Calculated properties

monoclinic HfO₂, carbon-zirconium pair (CO–ZrHf), charge +3, spin 1/2, on the O site with 3 Hf at a mean 2.08 Å, about C1 symmetry, nucleus: O with 1 C at 1.40 Å and 3 Hf at 2.19 to 2.60 Å, 1.4 Å from the atom with the most spin by r²SCAN on HSE06 geometries -> ¹⁷O quadrupolar coupling constant C_Q -7.95 MHz, site spin magnetisation (Voronoi-cell integration) 0.093 electrons
θ-Al₂O₃, gallium-nitrogen pair (GaAl–NO), charge 0, spin 1/2, on the Al site with 4 O at a mean 1.77 Å and the O site with 3 Al at a mean 1.79 Å, about C1 symmetry, nucleus: O with 3 Al at 1.75 to 1.88 Å, 2.72 Å from the atom with the most spin by r²SCAN on HSE06 geometries -> ¹⁷O quadrupolar coupling constant C_Q 2.79 MHz, site spin magnetisation (Voronoi-cell integration) 0.016 electrons